At the r2SCAN+rVV10 level, orthorhombic Ag3NbSe2S2 (Cmm2) (temperature: 300 K) shows a phonon thermal conductivity (κph) of 1.7 W/(m K), a κ_lat without phonon-isotope scattering of 1.7 W/(m K), a phonon thermal conductivity for a grain size of 100 nm of 1.0 W/(m K), a thermal diffusivity due to phonons of 1.2 mm²/s, a constant-volume volumetric heat capacity ρc_v of 1.40 MJ/(m³ K) and a heat-capacity-weighted phonon–phonon linewidth in per cent of frequency of 3.5.